HSE06 hybrid DFT gives F on N's site in wurtzite GaN in P63mc (charge +1, spin 1/2, about Cs symmetry, nucleus: N with 4 Ga at 1.94 to 1.95 Å, 1.95 Å from the atom with the most spin, mean of 2 alike) (remark: this charge is never the stable one) a PAW-sphere p spin population of the atom of 0.034 electrons.